Calculated properties

With r2SCAN, against HSE06's band edges, we obtain for Li on Zn's site in Rb12Zn17SnS24 (C2) a defect's acceptor level, above the valence-band top of 1.23 eV and a defect's deepest level, from the nearer band edge of 1.23 eV.
Calculations on the point defect H_{i} in monoclinic Ca5Bi2I4 (P2/m, #10) with a hydrogen-like model (on r2SCAN+rVV10's band mass) (remark: a hydrogen-like estimate) yield a defect's acceptor level, above the valence-band top of 0.10 eV and a defect's deepest level, from the nearer band edge of 0.10 eV.